Simulation summary

## bare monoclinic-phase ZrO₂ (1̄11) substrate, surface Zr atom (bonded to 6 O and H; 0.9 Å below the adsorbate-free surface's top heavy atom) beside intact adsorbed SiH3(NiPr2), adsorbed at an areal density of 0.75/nm²
r2SCAN on r2SCAN+rVV10 geometries results
ground-state partial charge on Zr from Bader analysis: 2.59 e
net Bader charge of the core-ionized zirconium atom, core-hole charge included: 2.61 e

## hexagonal La2O3 [P-3m1], Zr on La's site next to a vacancy of O, charge +1, on the O site with 6 La at 2.73 Å, atom: Zr with 5 O at 2.05 to 2.23 Å, part of the defect
r2SCAN meta-GGA results
ground-state q_Bader(Zr): 1.88 e

## cubic yttrium oxide, O-Zr pair (Oᵢ–Zr_Y), charge -1, on the Y site with 6 O at 2.25 to 2.33 Å, atom: Zr with 7 O at 2.06 to 2.48 Å, part of the defect
r2SCAN meta-GGA results
ground-state q_Bader(Zr): 2.63 e

## beta-gallium oxide, Zr-Be pair (ZrGa–BeGa), charge 0, on the Ga site with 4 O at 1.84 to 1.87 Å and the Ga site with 6 O at 1.94 to 2.08 Å, atom: Zr with 6 O at 1.97 to 2.30 Å, part of the defect
r2SCAN meta-GGA results
ground-state q_Bader(Zr): 2.65 e